DFT results

At the r2SCAN with HSE06 band edges level, a Si vacancy (VSi) in orthorhombic MgSiP₂ [Pna2₁] (remark: further charges may be stable) shows a (2+/+) thermodynamic transition level above the valence band edge of 0.75 eV, a (2+/+) thermodynamic transition level below the conduction band edge of 1.80 eV, a (+/0) thermodynamic transition level above the valence band edge of 0.77 eV, a (+/0) thermodynamic transition level below the conduction band edge of 1.78 eV, a (0/3-) thermodynamic transition level above the valence band edge of 2.16 eV and a (0/3-) thermodynamic transition level below the conduction band edge of 0.39 eV.

At the PBE0 level, the vacancy–vacancy complex (VHf–VO) in ferroelectric orthorhombic HfO₂ (remark: the host may rearrange around v_Hf–v_O(0)) shows a (0/2-) thermodynamic transition level above the valence band edge of 1.87 eV.

At the HSE level, In on the Cd site (InCd) in monoclinic CdCu₂GeTeSe₃ [Cm] (remark: further charges may be stable) shows a (+/0) thermodynamic transition level above the valence band edge of 0.80 eV and a (+/0) thermodynamic transition level below the conduction band edge of 0.00 eV.

According to r2SCAN with HSE06 band edges, Pb on Bi's site in Bi(BF4)3 [P63/m] has a (+/0) thermodynamic transition level above the valence band edge of 1.88 eV, a (+/0) thermodynamic transition level below the conduction band edge of 6.08 eV, a (0/-) thermodynamic transition level above the valence band edge of 1.93 eV and a (0/-) thermodynamic transition level below the conduction band edge of 6.03 eV.

At the HSE level, O vacancy in Bi7Nb3O18 [P1] (site 1a at 0.31 0.47 0.93) (remark: further charges may be stable) shows a (2+/0) thermodynamic transition level above the valence band edge of 2.59 eV and a (2+/0) thermodynamic transition level below the conduction band edge of 0.67 eV.

At the HSE level, C on the N site (CN) in triclinic Ga₃ZnON₃ [P1] (1a (0.49, 0.5, 0.19)) shows a (0/-) thermodynamic transition level above the valence band edge of 0.78 eV and a (0/-) thermodynamic transition level below the conduction band edge of 1.83 eV.

According to r2SCAN+rVV10 with HSE06 band edges, interstitial Sb in SrCuSb [P63/mmc] (remark: further charges may be stable) has a (0/-) thermodynamic transition level above the valence band edge of 0.01 eV and a (0/-) thermodynamic transition level below the conduction band edge of 0.40 eV.

At the r²SCAN level, interstitial N next to interstitial N in wurtzite AlN [P63mc] (remark: the host may rearrange around N_i–N_i(-4); N_i–N_i(-4) may not be converged; N_i–N_i(-6) is lower with its parts further apart; the host may rearrange around N_i–N_i(-6); N_i–N_i(-6) may not be converged; at or just beyond a band edge in HSE06) shows a (4-/6-) thermodynamic transition level above the valence band edge of 5.08 eV.

According to HSE, the vacancy–H complex (V_O–Hᵢ) in anatase TiO₂ [I4₁/amd] (remark: the atom fills the vacancy) has a (3+/+) thermodynamic transition level above the valence band edge of 3.17 eV and a (3+/+) thermodynamic transition level below the conduction band edge of 0.48 eV.

At the r2SCAN with HSE06 band edges level, an In vacancy (VIn) in triclinic InZn₃CuS₅ [P1] (1a (0.5, 0.06, 0.8)) (remark: further charges may be stable) shows a (+/2-) thermodynamic transition level above the valence band edge of 0.51 eV, a (+/2-) thermodynamic transition level below the conduction band edge of 1.67 eV, a (2-/3-) thermodynamic transition level above the valence band edge of 1.69 eV and a (2-/3-) thermodynamic transition level below the conduction band edge of 0.49 eV.

At the HSE level, Mn on Pd's site in PdSe2O5 [C2/c] (remark: further charges may be stable) shows a (+/0) thermodynamic transition level above the valence band edge of 1.01 eV and a (+/0) thermodynamic transition level below the conduction band edge of 1.84 eV.

According to DD-RSH-CAM, Zr on the Y site (ZrY) in rhombohedral Sr₆YAlB₆O₁₈ [R3̄] has a (+/0) thermodynamic transition level above the valence band edge of 6.63 eV, a (+/0) thermodynamic transition level below the conduction band edge of 2.26 eV, a (2-/3-) thermodynamic transition level above the valence band edge of 8.10 eV and a (2-/3-) thermodynamic transition level below the conduction band edge of 0.79 eV.

According to HSE, Cl on F's site in ZrF4 [P21/c] (site 4e at 0.14 0.66 0.52) (remark: further charges may be stable) has a (4+/2+) thermodynamic transition level above the valence band edge of 0.82 eV, a (4+/2+) thermodynamic transition level below the conduction band edge of 7.02 eV, a (2+/0) thermodynamic transition level above the valence band edge of 2.29 eV and a (2+/0) thermodynamic transition level below the conduction band edge of 5.55 eV.

At the HSE level, an Ag vacancy (VAg) in tetragonal GaHg₂AgS₄ [I4̄2m] (remark: further charges may be stable) shows a (+/-) thermodynamic transition level above the valence band edge of 0.33 eV and a (+/-) thermodynamic transition level below the conduction band edge of 0.86 eV.

According to HSE, Nb on Ti's site in Ca3Ti2O7 [Cmc21] (remark: further charges may be stable) has a (+/0) thermodynamic transition level above the valence band edge of 4.06 eV and a (+/0) thermodynamic transition level below the conduction band edge of 0.00 eV.

At the r²SCAN level, the Al–Ta complex (AlZr–TaHf) in monoclinic ZrHfO₄ [Pc] (long-range-ordered alloy) shows a (+/0) thermodynamic transition level above the valence band edge of 0.23 eV, a (0/-) thermodynamic transition level above the valence band edge of 4.18 eV and a (-/2-) thermodynamic transition level above the valence band edge of 4.35 eV.

At the DD-RSH-CAM level, K on Cs's site in CsNO2 [P3121] shows a (+/0) thermodynamic transition level above the valence band edge of 2.08 eV and a (+/0) thermodynamic transition level below the conduction band edge of 5.62 eV.

At the HSE level, Li on the Mg site (LiMg) in monoclinic MgCu₂SiSe₃S [Cm] shows a (0/-) thermodynamic transition level above the valence band edge of 0.14 eV and a (0/-) thermodynamic transition level below the conduction band edge of 2.08 eV.

According to r2SCAN with HSE06 band edges, an O interstitial (Oᵢ) in orthorhombic Sn₃TiO₈ [Immm] (remark: further charges may be stable) has a (0/2-) thermodynamic transition level above the valence band edge of 2.69 eV and a (0/2-) thermodynamic transition level below the conduction band edge of 1.07 eV.

According to HSE, F on the O site (FO) in triclinic Y₂SrSi₃O₁₀ [P1̄] (atomic position 2i: 0.03, 0.71, 0.04) has a (+/-) thermodynamic transition level above the valence band edge of 5.51 eV and a (+/-) thermodynamic transition level below the conduction band edge of 1.30 eV.

According to r²SCAN, the Mg–vacancy complex (MgB–VB) in cubic BN (remark: Mg_B–v_B can rearrange into a lower defect) has a (-/2-) thermodynamic transition level above the valence band edge of 1.96 eV and a (2-/3-) thermodynamic transition level above the valence band edge of 2.35 eV.

At the DD-RSH-CAM level, an interstitial Na atom (Naᵢ) in wurtzite ZnO [P6₃mc] shows a (+/0) thermodynamic transition level above the valence band edge of 3.89 eV and a (+/0) thermodynamic transition level below the conduction band edge of 0.03 eV.

According to DD-RSH-CAM, Li on the Zn site (LiZn) in rhombohedral Zn₄TeSe₃ [R3m] (3a (0, 0, 0.75)) has a (0/-) thermodynamic transition level above the valence band edge of 0.08 eV and a (0/-) thermodynamic transition level below the conduction band edge of 1.92 eV.

According to r2SCAN with HSE06 band edges, P on the S site (PS) in 8H-ZnS (Wyckoff position 2b at (1/3, 2/3, 0.22)) has a (0/-) thermodynamic transition level above the valence band edge of 1.09 eV and a (0/-) thermodynamic transition level below the conduction band edge of 2.30 eV. In the lab, ZnS (phase not stated) shows a defect level above the valence band of 550 meV, or 0.55 eV (for P, acceptor).